Simulation summary

According to r²SCAN, O on As's site near the interface of Al2O3 on As-terminated In0.5Ga0.5As(001) (4.4 Å into the In0.5Ga0.5As from interface 1, the upper As-terminated (001) face of In0.5Ga0.5As against Al2O3) (remark: one site in one model; one charge is only metastable; includes a wider rearrangement of the stack; the same calculation in HSE06 missed its lab check) has an E_t − E_v (+1/-1), In0.5Ga0.5As of 0.24 eV.